Computed values

DFT (PBEsol) run on zirconium disilicide (space group Cmcm), randomly distributed O interstitials, c = 2.9/100 per lattice site finished: density = 4.93 g/cm³, volume change from the perfect crystal with as many sites (uncertain by 0.5 points or more) = 2.4 %
r²SCAN+rVV10 run on monoclinic (P21/c) HfO2 with Er on 12.5% of the cation sites and compensating vacancies on 3.12% of the O sites, stress-free, one quasi-random Hf28Er4O62 cell finished: density = 9.902 g/cm³, effective polar phonon frequency = 336 cm-1
DFT (PBEsol) run on Cu (space group Fm-3m), randomly placed interstitial H atoms, 2.9 per 100 lattice sites finished: density = 9.28 g/cm³, volume change from the perfect crystal with as many sites (uncertain by 0.5 points or more) = 1.0 %
rev-vdW-DF2 run on solid Al2(C6H12NO)2(Me)4 (C6H12NO has SMILES CC([O-])=NC(C)(C)C), molecular crystal, space group C2 finished: density = 1.101 g/cm³, lattice constant along the unique axis = 9.934 Å, lowest optical phonon wavenumber at Γ = 47 cm-1
r²SCAN+rVV10 run on tetragonal P42/nmc HfO2 co-doped with Y on 6.25% of cation sites and F on 3.12% of anion sites, fully relaxed, single Hf30Y2O62F2 SQS (remark: the tetragonal cell is distorted, and is tetragonal only on average; the atoms moved further after the cell was relaxed, which leaves some stress) finished: density = 10.192 g/cm³
DFT (PBEsol) run on CuAl2 (space group I4/mcm), randomly placed Cu vacancies, 11.9 per 100 lattice sites, or 36% of the Cu sites (remark: a cell changed shape, which a film might not allow) finished: density = 3.82 g/cm³, volume change from the perfect crystal with as many sites (uncertain by 0.5 points or more) = -5.0 %
r²SCAN+rVV10 run on (Zn, Hf)-codoped w-GaN with Zn on 8.33% and Hf on 8.33% of cation sites, fully relaxed, single Ga40Zn4Hf4N48 SQS finished: density = 6.586 g/cm³, effective polar phonon frequency (perpendicular to c) = 538 cm-1, effective polar phonon frequency (along c) = 474 cm-1
r²SCAN+rVV10 run on charge-compensated Er-doped tetragonal ZrO2 (P42/nmc) with Er on 6.25% of cation sites and vacancies on 1.56% of O sites, fully relaxed, single Zr30Er2O63 SQS finished: density = 6.288 g/cm³, effective polar phonon frequency = 227 cm-1